According to transition-state theory on rev-vdW-DF2//r²SCAN+rVV10, the reaction HfCp2Cl2 → Hf(C5H5)2Cl* + Cl* (HfCp2Cl2 = dichlorobis(cyclopentadienyl)hafnium) on bare TiN(100) slab (surface cell area 1.16 nm², p = 10 Pa) (remark: this method missed its lab check on sticking probabilities; the product can fall back, so it assumes a further step that takes 1 s) has a log10 of the net rate per site in s⁻¹, ignoring competing reactions (150 °C) of -6.0, a log10 of the net rate per site in s⁻¹, ignoring competing reactions (250 °C) of -7.5, a log10 of the net rate per site in s⁻¹, ignoring competing reactions (350 °C) of -8.5 and a log10 of the net rate per site in s⁻¹, ignoring competing reactions (450 °C) of -9.1.

At the transition-state theory on r²SCAN+rVV10 level, the reaction HfCp(NMe2)3 → C11H22HfN3* + H* (by C-H scission; HfCp(NMe2)3 = (cyclopentadienyl)tris(dimethylamido)hafnium) at a full inhibitor layer of trimethylamine (bound by NMe3 → C3H8N* + ½ H2; 3.4 per nm²) on bare W(110) surface (surface cell area 1.48 nm², p = 10 Pa) (remark: not checked against measurements; a product has no bond to the surface, and might desorb; assumes that the H is carried off; the inhibitors move aside, over an unknown barrier; with estimated vibrations) shows a log10 of the net rate per site in s⁻¹, ignoring competing reactions (150 °C) of -16.4, a log10 of the net rate per site in s⁻¹, ignoring competing reactions (250 °C) of -14.6 and a log10 of the net rate per site in s⁻¹, ignoring competing reactions (350 °C) of -13.4.